Computed values

Pr₃Ni₄Ge₄ in Immm
functional: r²SCAN
superconducting temperature at other mu star without 4f moments (0.10): 2.3 K
superconducting temperature at other mu star without 4f moments (0.16): 0.85 K

Heusler DyPd₂Sn
functional: r²SCAN
superconducting temperature at other mu star without 4f moments (0.10): 6.4 K
superconducting temperature at other mu star without 4f moments (0.16): 5.0 K

hexagonal ErPdAl
functional: r²SCAN
superconducting temperature at other mu star without 4f moments (0.10): 1.2 K
superconducting temperature at other mu star without 4f moments (0.16): 0.33 K

DyPd₂Ge₂ in I4/mmm
functional: r²SCAN
superconducting temperature at other mu star without 4f moments (0.10): 1.7 K
superconducting temperature at other mu star without 4f moments (0.16): 0.59 K

TmAu3Al7 in R-3c
functional: r²SCAN
superconducting temperature at other mu star without 4f moments (0.10): 0.00 K
superconducting temperature at other mu star without 4f moments (0.16): 0.00 K

HoAu3Al7 in R-3c
functional: r²SCAN
superconducting temperature at other mu star without 4f moments (0.10): 0.00 K
superconducting temperature at other mu star without 4f moments (0.16): 0.00 K

NdNiGa in Pnma
functional: r²SCAN
superconducting temperature at other mu star without 4f moments (0.10): 1.8 K
superconducting temperature at other mu star without 4f moments (0.16): 0.58 K

Pr₄C₂Cl₅ in Immm
functional: r²SCAN
superconducting temperature at other mu star without 4f moments (0.10): 0.52 K
superconducting temperature at other mu star without 4f moments (0.16): 0.11 K

PrRu₃B₂ in P6/mmm
functional: r²SCAN
superconducting temperature at other mu star without 4f moments (0.10): 4.1 K
superconducting temperature at other mu star without 4f moments (0.16): 1.9 K

TmPt₂Sn in P6₃/mmc
functional: r²SCAN
superconducting temperature at other mu star without 4f moments (0.10): 0.00 K
superconducting temperature at other mu star without 4f moments (0.16): 0.00 K

HoNi₂Si₂ in I4/mmm
functional: r²SCAN
superconducting temperature at other mu star without 4f moments (0.10): 1.3 K
superconducting temperature at other mu star without 4f moments (0.16): 0.26 K

PrNiGe₂ in Cmcm
functional: r²SCAN
superconducting temperature at other mu star without 4f moments (0.10): 0.67 K
superconducting temperature at other mu star without 4f moments (0.16): 0.00 K